Computed values

SrMo2Si2C [P4/mmm], +3.6% shear strain between [100] and [001] / vdW-DF3-opt1 / density of electronic states g(E) within roughly 0.2 eV on either side of the Fermi level 0.483 states/eV per atom
InPd<sub>5</sub> [P-62m] / AM05 / density of electronic states g(E) within roughly 0.2 eV on either side of the Fermi level 0.782 states/eV per atom
NiHg [Pm-3m] / HISS / density of electronic states g(E) within roughly 0.2 eV on either side of the Fermi level 0.344 states/eV per atom / average v<sub>F</sub> 10.09 10⁵ m/s
AlPd [Pmmn], constrained to the NiAl lattice / DFT-PBEsol / density of electronic states g(E) within roughly 0.2 eV on either side of the Fermi level 0.374 states/eV per atom / average v<sub>F</sub> 7.460 10⁵ m/s
AlBa [Imma] / SCAN / density of electronic states g(E) within roughly 0.2 eV on either side of the Fermi level 0.612 states/eV per atom / average v<sub>F</sub> 4.905 10⁵ m/s
Al<sub>4</sub>Ta<sub>2</sub>Hf [I4/mmm] / r²SCAN+SOC (remark: doubtful: the average over energy may be far from the value at the Fermi level itself, and can even change the other way) / density of electronic states g(E) within roughly 0.2 eV on either side of the Fermi level 0.258 states/eV per atom
AlAuV [P6<sub>3</sub>/mmc] / DFT (LDA) (remark: not the ground state) / density of electronic states g(E) within roughly 0.2 eV on either side of the Fermi level 1.193 states/eV per atom / near-E<sub>F</sub> spin polarization 27.08 % / highest spin moment of any atom 1.343 μ_B
CrBaF<sub>6</sub> [R-3m], 12 GPa / r²SCAN+rVV10 (remark: doubtful: the run may have ended in a false, metastable or unconverged electronic or spin state) / density of electronic states g(E) within roughly 0.2 eV on either side of the Fermi level 0.598 states/eV per atom
IrO<sub>2</sub> [P4<sub>2</sub>/mnm] / DFT-PBEsol / density of electronic states g(E) within roughly 0.2 eV on either side of the Fermi level 0.475 states/eV per atom
MgGeN<sub>2</sub> [P6<sub>3</sub>/mmc], constrained to the FeGeN<sub>2</sub> lattice / DFT-PBEsol / density of electronic states g(E) within roughly 0.2 eV on either side of the Fermi level 0.636 states/eV per atom
Ag<sub>2</sub>Nb [P6/mmm], 12 GPa / WC / density of electronic states g(E) within roughly 0.2 eV on either side of the Fermi level 0.294 states/eV per atom / average v<sub>F</sub> 5.428 10⁵ m/s
CuNiCaLa [Amm2] / DFT (r2SCAN) / density of electronic states g(E) within roughly 0.2 eV on either side of the Fermi level 0.722 states/eV per atom / isotropically averaged Drude plasma energy 3.608 eV / ⟨ρλ⟩ (orientational average) 15.45 10⁻¹⁶ Ω m²
Cu<sub>2</sub>AuSbS<sub>4</sub> [I-42m], uniaxial strain ∥ [001]: +2% / DFT-PBEsol / density of electronic states g(E) within roughly 0.2 eV on either side of the Fermi level 0.279 states/eV per atom / total energy per atom referenced to zero strain 1.028 meV/atom / uniaxial stress σ (positive in tension) 0.764 GPa
Ga<sub>2</sub>Ag<sub>2</sub>Sc [I4/mmm] / revTPSS / density of electronic states g(E) within roughly 0.2 eV on either side of the Fermi level 0.639 states/eV per atom
GaZr [P4/mmm], constrained to the ZrAl lattice / hybrid DFT (HSE06) / density of electronic states g(E) within roughly 0.2 eV on either side of the Fermi level 0.493 states/eV per atom / average v<sub>F</sub> 6.971 10⁵ m/s
MgRh2PdB [P4/mmm] / AM05 / density of electronic states g(E) within roughly 0.2 eV on either side of the Fermi level 0.858 states/eV per atom